Calculated properties

| Compound | Space group | Method | Remark | Energy relative to the P42/m structure [meV/atom] |
|---|---|---|---|---|
| OPt | Fm-3m | HSE06 | doubtful: it includes the strain energy of another functional's geometry | 993.4 |